First-principles data

Task: estimate the PBE+U result for MgSb2VO6 (R3).
Answer: E_f -2.18 eV per atom

Task: estimate the DFT-PBEsol result for CuSrH3 (Pm-3m, cubic).
Answer: E_f -0.38 eV per atom

Q: What does rev-vdW-DF2 give for TaGe (P63/mmc) (remark: doubtful: it includes the strain energy of another functional's geometry)?
A: The E_f is -0.13 eV per atom.

Task: estimate the WC result for Sc2GaN3 (I4/mmm, tetragonal).
Answer: E_f -1.66 eV per atom